SrNi2Sb2 (P4/nmm) / HSE06 hybrid DFT / calculated E_gap: 0.00 eV
NiPd2Bi4 (C2/m) / r2SCAN meta-GGA / avg. Bader vol. (Ni): 13.9 Å3 / avg. Bader vol. (Pd): 20.4 Å3 / avg. Bader vol. (Bi): 27.2 Å3
CoPdAs (P4/nmm, tetragonal) / r2SCAN meta-GGA / shortest Co–As bond length: 2.30 Å / shortest Pd–As bond length: 2.45 Å
URu2Rh (P4/mmm, tetragonal) / r2SCAN meta-GGA / plasma frequency ω_p: 5.59 eV / √⟨v_F²⟩: 5.21 ×10⁵ m/s / product of resistivity and mean free path: 8.64 ×10⁻¹⁶ Ω m² / smallest principal plasma frequency: 5.21 eV / ω_p,max: 5.78 eV / ρ × λ (best axis): 7.98 ×10⁻¹⁶ Ω m²
Bi6Ti3WO18 (P1, triclinic) / r2SCAN meta-GGA / average electron effective mass: 1.50 m_e
YHf2Cu4Si4 (Immm) / r2SCAN meta-GGA / average interband contribution to Im(ε) in the 800–2500 nm range: 22
Ca2MnO4 (Cmce) / r2SCAN+U shifted to the HSE06 gap / calculated E_onset − E_g: 0.24 eV / photon energy hν at the 10 per micron onset of direct absorption: 3.48 eV / linear absorption coefficient (direct transitions, 589 nm): 0.00 per μm / maximum theoretical PV efficiency for a 0.5-micrometer-thick absorber (direct absorption only): 5.2 %
C13H11Cl2N (P-1) / HSE06 hybrid DFT / calculated smallest valence-to-conduction band separation at the same k-point: 3.86 eV / calculated SOC-corrected band gap: 3.83 eV
La8Mg2Zn (C2/m, monoclinic) / r2SCAN meta-GGA / electric field gradient V_zz at Mg: 0.15 ×10²¹ V/m² / asymmetry parameter of the electric field gradient at Mg: 0.82 / magnitude of C_Q(Mg): 0.713 MHz / highest ν_NQR(Mg): 0.194 MHz / electric field gradient V_zz at Zn: 0.88 ×10²¹ V/m² / asymmetry parameter of the electric field gradient at Zn: 0.49
LaPt4Si (Cmcm, orthorhombic) / r2SCAN meta-GGA / plasma frequency ω_p: 3.55 eV / √⟨v_F²⟩: 5.09 ×10⁵ m/s / product of resistivity and mean free path: 21.0 ×10⁻¹⁶ Ω m² / smallest principal plasma frequency: 2.66 eV / ω_p,max: 4.77 eV / ρ × λ (best axis): 12.0 ×10⁻¹⁶ Ω m²
KLi3Cu4F12 (C2/m, monoclinic) / HSE06 hybrid DFT / calculated E_gap: 4.47 eV
trinickel tetraselenide (R-3m, rhombohedral) / r2SCAN+rVV10 / R(450 nm): 57 % / R(550 nm): 64 % / R(633 nm): 70 % / R(650 nm): 69 %
LaPd2Al4Si (P4/nmm) / r2SCAN meta-GGA / average volume per atom: 18.5 Å3/atom
LaAu2GaAl (P4/nmm, tetragonal) / r2SCAN meta-GGA / N(E_F) including spin-orbit coupling: 0.51 per eV per atom
V3W3B8 (Pmm2, orthorhombic) / r2SCAN meta-GGA / DOS at the Fermi level: 0.32 per eV per atom
CrFe2GaN (C2/m, monoclinic) / r2SCAN meta-GGA / shear modulus μ: 81.3 GPa / Young's modulus: 204 GPa / Poisson coefficient: 0.26 / crystal density: 7.08 g/cc / bulk modulus B: 139 GPa / A^U: 0.24
NdMg2Ag (Fm-3m, cubic) / r2SCAN meta-GGA (remark: metallic, and in good metals electrons carry most of the heat) / K/G: 2.43 / speed of sound (longitudinal): 3.74 km s⁻¹ / transverse speed of sound: 1.93 km s⁻¹ / average sound velocity: 2.16 km s⁻¹ / Debye temperature T_D: 227 K / minimum phonon thermal conductivity: 0.53 W/m·K
CoCrTeO6 (P-31c, trigonal) / r2SCAN+U / d ln μ/d ln V of the magnetic moment μ: -0.50 / bulk modulus B: 138 GPa
Rh3Ir5 (Pmm2, orthorhombic) / r2SCAN meta-GGA (remark: metallic, and in good metals electrons carry most of the heat) / K/G: 1.62 / speed of sound (longitudinal): 5.75 km s⁻¹ / transverse speed of sound: 3.35 km s⁻¹ / average sound velocity: 3.71 km s⁻¹ / Debye temperature T_D: 458 K / minimum phonon thermal conductivity: 1.2 W/m·K
La5Sc2Mg (I4mm) / r2SCAN meta-GGA / avg. Bader vol. (La): 35.1 Å3 / avg. Bader vol. (Sc): 26.4 Å3 / avg. Bader vol. (Mg): 27.0 Å3
Ca2VN3 (Cmc21, orthorhombic) / r2SCAN meta-GGA / valence-band separation E_v1 − E_v2: 0.05 eV
Rb2EuP2O7 (C2/c, monoclinic) / HSE06 hybrid DFT / calculated E_gap: 2.58 eV
RhPdSn4 (P4/mmm, tetragonal) / r2SCAN meta-GGA / Bader partial charge averaged over Rh sites: -0.94 e / Bader partial charge averaged over Pd sites: -0.86 e / Bader partial charge averaged over Sn sites: 0.45 e
YZr4N6 (Cmcm) / r2SCAN meta-GGA / average volume per atom: 12.8 Å3/atom
Ba2CdF6 (Immm) / r2SCAN meta-GGA / average volume per atom: 17.3 Å3/atom
Mn2Al3 (P-1, triclinic) / r2SCAN meta-GGA / calculated E_gap: 0.00 eV; vs experimental value: Mn2Al3 (phase not stated): band gap = 0 eV (metallic, no gap)
Ca4ScHf3As8 (R-3m) / r2SCAN meta-GGA / Bader partial charge averaged over Ca sites: 1.42 e / Bader partial charge averaged over Sc sites: 1.68 e / Bader partial charge averaged over Hf sites: 1.89 e / Bader partial charge averaged over As sites: -1.63 e
C22H27CoO6Ti (P1, triclinic) / r2SCAN+rVV10 / band gap pressure coefficient: 162 meV/GPa / calculated band gap volume deformation potential: -1.80 eV / calculated volume deformation potential of the minimum direct band gap: -1.80 eV / bulk modulus B: 11.1 GPa
Sr4SbAsI2 (P2/m, monoclinic) / r2SCAN+rVV10 / Sb 5s orbital occupancy per atom: 1.7 / Sb 5s-band center vs. VBM (occupied states): -7.71 eV / Sb 5p orbital occupancy per atom: 5.0 / Sb 5p-band center vs. VBM (occupied states): -0.74 eV / As 4s orbital occupancy per atom: 1.8 / As 4s-band center vs. VBM (occupied states): -9.01 eV
HfPt5Zn4 (P4/mmm) / r2SCAN meta-GGA / avg. Bader vol. (Hf): 12.4 Å3 / avg. Bader vol. (Pt): 19.3 Å3 / avg. Bader vol. (Zn): 10.1 Å3
CoAl2 (Fd-3m, cubic) / r2SCAN meta-GGA / Bader partial charge averaged over Co sites: -3.34 e / Bader partial charge averaged over Al sites: 1.67 e
BaSrCa2In4 (R-3m, rhombohedral) / r2SCAN meta-GGA / average volume per atom: 32.2 Å3/atom